Computed values

We ran r²SCAN on the (100) surface of FeSi-type OsSi in P213 and found that its surface energy per unit area is 2.41 J/m^2.
When the thorium palladium germanide Th<sub>3</sub>Pd<sub>2</sub>Ge<sub>4</sub> in #12 is calculated with r²SCAN, the V/N is 22.0 Å3/atom.